At the r2SCAN meta-GGA level, Ag3PSe4 (space group P-43m) shows a heat of formation of -0.1 eV/atom.

At the DFT-LDA level, C2 Li2 Mg1 O6 (space group R-3) (remark: doubtful: it includes the strain energy of another functional's geometry) shows a heat of formation of -2.2 eV/atom.

At the r2SCAN meta-GGA level, HgZn3SeTe3 (space group Amm2) shows a heat of formation of -0.5 eV/atom.

At the vdW-DF3-opt2 level, Zr2I5Cl (space group Amm2) shows a heat of formation of -1.4 eV/atom.

At the r2SCAN meta-GGA level, MnAuNiAl (space group Pmmm) (remark: not the ground state; doubtful: it relaxed to a cell whose proportions differ from the given one's by over 8%) shows a heat of formation of -0.3 eV/atom.

According to PET-OMat-S (machine-learned potential), ordered InP0.2Sb0.8 (space group R3m) has a heat of formation of -0.1 eV/atom.

At the r2SCAN meta-GGA level, Ru1 W1 (space group Imma) shows a heat of formation of 0.2 eV/atom.

According to PBEsol+D3, I1 Mg1 Sb1 Se2 (space group C2/m) (remark: doubtful: it includes the strain energy of another functional's geometry) has a heat of formation of -0.9 eV/atom.

At the HSE06 hybrid DFT level, Cu1 P2 Zr1 (space group P4/nmm) shows a heat of formation of -0.9 eV/atom.

At the r2SCAN+rVV10 level, Ti2ZrSnS8 (space group P2/m) shows a heat of formation of -1.3 eV/atom.

According to RPA@r2SCAN, MgGe2 (space group R-3m) (remark: doubtful: it includes the strain energy of another functional's geometry) has a heat of formation of 0.0 eV/atom.

According to HSE06 hybrid DFT, TaW2Ru (space group Fm-3m) (remark: doubtful: it includes the strain energy of another functional's geometry) has a heat of formation of 0.1 eV/atom.

According to r2SCAN meta-GGA, Ba2 Ca1 Se6 Ta1 (space group C2/m) has a heat of formation of -1.6 eV/atom.

According to MACE-MPA-0 (machine-learned potential), Ga2TeS (space group P4/mmm) has a heat of formation of -0.3 eV/atom.

At the r2SCAN meta-GGA level, Ca1 Fe1 Ge1 O6 Sr1 (space group P4_2/mmc) shows a heat of formation of -2.3 eV/atom.

According to HSE06 hybrid DFT, Au3 Mg4 Sn1 (space group R-3m) (remark: doubtful: it includes the strain energy of another functional's geometry) has a heat of formation of -0.4 eV/atom.